Computed values

K2H2Se (C2/c) / r2SCAN meta-GGA / mean net atomic charge of K from Bader analysis 0.79 e / mean net atomic charge of H from Bader analysis -0.03 e / mean net atomic charge of Se from Bader analysis -1.52 e
RhCu₃ (Pm3̄m, no. 221) / r2SCAN meta-GGA / 4d-projected electron count per Rh site in the occupied bands 8.6 / occupied Rh 4d band center relative to the Fermi level -2.20 eV / 3d-projected electron count per Cu site in the occupied bands 9.7 / occupied Cu 3d band center relative to the Fermi level -2.63 eV
Na₆CdF₁₂ (R3̄, no. 148) / r2SCAN meta-GGA / magnetization M 0.21 Bohr magnetons per atom
Ba3O2Cl2 (C2/m) / HSE06 hybrid DFT / calculated energy gap 3.86 eV
Hf₂Cu₅Zn₅ (Pmmm, no. 47) / r2SCAN meta-GGA / ε2^inter(3 eV) 10 / ε2^inter(5 eV) 10
HfTi₂PtN (P4/mmm, no. 123) / r2SCAN meta-GGA / volume-normalized absorption cross section of a small nanosphere in water (400–700 nm) 15 μm²/μm³ / volume-normalized absorption cross section of a small nanosphere in water (700–1350 nm) 4.8 μm²/μm³
Cs₂Au₃Sb₄ (Fmmm, no. 69) / r2SCAN+rVV10 / 5p-projected electron count per Cs site in the occupied bands 6.0 / occupied Cs 5p band center relative to the Fermi level -9.80 eV / 5d-projected electron count per Au site in the occupied bands 9.6 / occupied Au 5d band center relative to the Fermi level -4.86 eV / 5s-projected electron count per Sb site in the occupied bands 1.8 / occupied Sb 5s band center relative to the Fermi level -9.12 eV
Mn₃Pd₄Pt (Cmmm, no. 65) / r2SCAN meta-GGA / incompressibility 157 GPa
Ta₄Nb₄W (I4/mmm, no. 139) / r2SCAN meta-GGA / principal component of the electric field gradient at the tantalum site 7.63 ×10²¹ V/m² / electric field gradient asymmetry η at the tantalum nucleus 0.71 / size of the Ta NMR quadrupolar coupling CQ 585 MHz / highest NQR transition frequency for Ta 119 MHz / principal component of the electric field gradient at the niobium site -0.96 ×10²¹ V/m² / electric field gradient asymmetry η at the niobium nucleus 0.39
C₂₂H₂₄Cl₂Cu₂F₂N₄O₁₂ (P1̄, no. 2) / r2SCAN+rVV10 / principal component of the electric field gradient at the copper site -5.00 ×10²¹ V/m² / electric field gradient asymmetry η at the copper nucleus 0.81 / size of the Cu NMR quadrupolar coupling CQ 26.6 MHz / highest NQR transition frequency for Cu 14.7 MHz / principal component of the electric field gradient at the chlorine site 0.49 ×10²¹ V/m² / electric field gradient asymmetry η at the chlorine nucleus 0.10
PdPt₆Ag (Amm2, no. 38) / r2SCAN meta-GGA / DOS(EF) (with SOC) 1.35 per eV per atom
Rb5I4Br (Immm) / r2SCAN shifted to the HSE06 gap + spin-orbit coupling / static index of refraction (electronic only) 1.68 / clamped-ion dielectric permittivity ε(∞) 2.83 / RI at 589 nm 1.72 / optical birefringence (λ → ∞) 0.002 / birefringence (λ = 589 nm) 0.002 / Abbe value 28